Computed values

monoclinic SrHOBr (space group #12)
functional: PBEsol+D3(BJ)
calculated min. direct gap: 4.229 eV

chalcopyrite ZnSiP2 (space group I-42d)
functional: revPBE0
calculated min. direct gap: 2.720 eV
expt.: smallest direct gap 3.03 eV (80 K, thermoreflection)